Computed values

orthorhombic K₂SnBrI₃ [No. 71] | evGW@r²SCAN | computed Eg (direct) 2.038 eV